SiO2 on 4H-SiC(0001) and (000-1), Si on C's site (charge 0; 6.4 Å into the 4H-SiC from the interface at the Si face (0001) of 4H-SiC; nearest its centre are Si at 0.0 Å, Si at 2.2 Å and Si at 2.2 Å) in a stack by PBEsol on HSE06 geometries (remark: atoms' shifts narrowly missed their lab check; one small model of the interface) → defect-induced initial-state Si 2p binding-energy shift averaged over 4 atoms 2.2 Å from the defect center -0.51 eV, defect-induced initial-state C 1s binding-energy shift averaged over 4 atoms 3.1 Å from the defect center -0.02 eV, defect-induced initial-state C 1s binding-energy shift averaged over 7 atoms 3.2 Å from the defect center 0.00 eV, defect-induced Si 2p core-level binding-energy shift without final-state effects, for an individual atom 3.2 Å from the defect centre 0.14 eV
reaction Ru(chd)(CO)* → Ru(chd)* + CO* on Ru(0001), chd: 1,3-cyclohexadiene by optB88-vdW//rev-vdW-DF2 (remark: the same calculation in rev-vdW-DF2 missed its lab check) → barrier height from the adsorbed reactant to the transition state 0.29 eV
adsorbed NH on the Al/Ni-terminated (110) surface of NiAl, 0.94 nm² cell by rev-vdW-DF2 (remark: the surface itself rearranges) → φ (coverage 10.7 nm⁻²) 3.19 eV, mean atoms-in-molecules (Bader) net charge per adsorbate at 10.7 per square nanometre -1.42 e, φ (coverage 12.8 nm⁻²) 3.09 eV, mean atoms-in-molecules (Bader) net charge per adsorbate at 12.8 per square nanometre -1.35 e
amorphous SiO2 with 4.1 OH/nm², reaction O-H* + Ru(EtCp)2 → O-Ru(EtCp)* + EtCpH (Ru(EtCp)2 = bis(ethylcyclopentadienyl)ruthenium) at a full inhibitor layer of pivalic acid (bound by tBuCOOH + OH* → C5H9O2* + H2O; 2.8 per nm²), 1.45 nm² cell, gas at 10 Pa by transition-state theory on ωB97M-V//r2SCAN+rVV10 (remark: not checked against measurements; one patch of a glass that a learned potential made; the slab has a lower form; with estimated vibrations) → log10 of net reaction events per site per second at 150 °C, disregarding competing reactions -36.7, log10 of net reaction events per site per second at 250 °C, disregarding competing reactions -30.3, log10 of net reaction events per site per second at 350 °C, disregarding competing reactions -26.0
Ti(OH)3-NHTi(OH)3 + H2SO4 reaction in water (Ti–N cleavage, cluster model of an oxidized Ti nitride surface), 3 further explicit waters, etchant at 1 mol/L, its parts already together, a path on which the metal first binds the new group by ωB97M-V/C-PCM//B3LYP-D4 (remark: this method missed its lab check; rough, as its top isn't a saddle; the metal has fewer neighbors than in many solids, so may react far more easily than its film; the metal may hold too few waters; ωB97M-V's barriers on metals are below measured ones; forms with a further bridge, which can be much lower, were left out) → free energy of activation ΔG_act (25 °C, max. rise from reactants or any prior minimum) 47.2 kJ mol⁻¹, decadic logarithm of the Eyring–Polanyi rate per bond in s⁻¹ at 25 °C with the pre-formed etchant complex at 1 mol dm⁻³ 4.5
an extra Pd atom in amorphous W2N, relaxed from the largest voids, mean over sites by DFT-r2SCAN (remark: this method missed its lab check; a learned potential made the glass; single hops understate the barrier to diffusion) → min Em (single hop) 1.76 eV, solution energy at the transition state of the lowest-barrier hop (bulk Pd reference) 2.13 eV
oxygen vacancy in low-density amorphous InGaZnO4 (4.75 g/cm³), Fermi level at the conduction band minimum, against ½O2 by DFT-r2SCAN (remark: a learned potential made the glass; not checked against measurements) → spread (σ) between samples of the lowest formation energy plus long-range migration barrier, charge +2 0.19 eV
amorphous HfO2 with 6.7 OH/nm², H2O adsorbed on a full inhibitor layer of trimethoxy(propyl)silane (bound by Si(nPr)(OMe)3 + H* → SiC5H13O2* + CH4O; 2.5 per nm²), 1.19 nm² cell by transition-state theory on optB88-vdW//r2SCAN+rVV10 (remark: r2SCAN+rVV10 missed its lab check on layers' densities and losses; one patch of a glass that a learned potential made) → Arrhenius Ea for molecular desorption at 250 °C 0.51 eV, log10 of the rate coefficient for molecular desorption in s⁻¹ at 150 °C 9.9, log10 of the rate coefficient for molecular desorption in s⁻¹ at 250 °C 11.1, log10 of the rate coefficient for molecular desorption in s⁻¹ at 350 °C 11.9, log10 of the rate coefficient for molecular desorption in s⁻¹ at 450 °C 12.4
baddeleyite (ZrO2), complex of a F atom occupying an O lattice site and an O-site vacancy (F_O–V_O), in its lowest form at each charge by DFT-r2SCAN (remark: not checked against measurements) → lowest principal value of the elastic dipole tensor for q = -1, EF = E_VBM (positive = expansive) -1.4 eV, P2 (principal elastic dipole components ordered P1 ≤ P2 ≤ P3, positive = expansive), q = -1, EF = E_VBM 0.5 eV, largest principal elastic dipole component, q = -1, Fermi level referenced to and set at the VBM (positive sign for lattice dilation) 8.4 eV
amorphous Al2O3 with 7.2 OH per nm², reaction C2H6ClOSi* + H* → C2H7ClOSi at a full inhibitor layer of dichlorodimethylsilane (bound by SiMe2Cl2 + H* → SiC2H6Cl* + HCl; 3.6 per nm²), 1.11 nm² cell by transition-state theory on optB88-vdW//r2SCAN+rVV10 (remark: r2SCAN+rVV10 missed its lab check on layers' densities and losses; one patch of a glass that a learned potential made; the slab has a lower form) → Arrhenius parameter Ea for the forward rate constant at 250 °C 0.52 eV, common logarithm of the forward-reaction rate coefficient in s⁻¹ at 250 °C 7.8, log10 of the back-reaction rate constant in s⁻¹ at 250 °C 12.1, EA (Arrhenius) for volatile product desorption at 250 °C 0.78 eV, base-10 logarithm of the product desorption rate constant in s⁻¹ at 250 °C 11.2
rutile (TiO2), O-site vacancy (V_O), charge 0, spin 1, about C1 symmetry, nucleus: Ti with 6 O at 2.00 to 2.03 Å, with the most spin by DD-PBE0 on HSE06 geometries (remark: not checked against measurements) → quadrupole coupling constant eQV_zz/h for titanium-47 26.3 MHz
AlAs, As-on-Al antisite defect (As_Al), charge 0, atom: As with 4 As at 2.59 to 2.61 Å, part of the defect by HSE06 ΔSCF on r2SCAN geometries (remark: such values missed their lab check) → ΔEB(As 3d) relative to the perfect crystal 1.11 eV
beta-Si3N4 [P63/m], nitrogen–silicon divacancy (V_N–V_Si), on the N site with 3 Si neighbours at a mean 1.73 Å, net spin 1 μB at charge -2 and 0 μB at charge -3 by DD-r2SCAN (remark: one charge is never the lowest (negative U); such values missed their lab check) → free-to-bound emission linewidth at 0 K (electron capture in charge state -2) 0.64 eV, photoluminescence linewidth at 0 K for recombination of a valence-band hole with the defect in charge state -3 0.54 eV
bare W(110) slab, (cyclopentadienyl)tris(dimethylamido)hafnium adsorbed on a full inhibitor layer of trichloro(propyl)silane (bound by Si(nPr)Cl3 → SiC3H7* + 3 Cl*; 1.3 per nm²), 1.48 nm² cell, gas at 10 Pa by transition-state theory on r2SCAN+rVV10 (remark: not checked against measurements; the inhibitors move aside, over an unknown barrier; with estimated vibrations) → log10 of the equilibrium site occupancy (fraction of sites) by the intact molecule at 250 °C, neglecting reactions -9.4
the reaction Co(EtCp)2* → Co(cyclo[C(CHCH3)CHCHCHCH])(EtCp)* + H* on Co(0001) by harmonic transition-state theory on optB88-vdW//rev-vdW-DF2 (remark: the same calculation in rev-vdW-DF2 missed its lab check on barriers) → log10 kf(200 °C) in s⁻¹ 6.2, log10 kf(300 °C) in s⁻¹ 7.4, log10 kf(400 °C) in s⁻¹ 8.3, base-10 logarithm of the per-site reverse rate constant in s⁻¹ at 300 °C and unit coverages 1.9, log10 of the reactive sticking probability at 300 °C 0.0
t-ZrO2 (space group P42/nmc) with 12.5% Ge placed in adjacent cation planes in turn, the planes perpendicular to b of the polar phase, stress-free, Zr28Ge4O64 cell by DFT (LDA) (remark: not checked against measurements) → shortest pseudocubic lattice parameter 4.978 Å, intermediate pseudocubic lattice parameter 5.061 Å, max(apc, bpc, cpc) 5.064 Å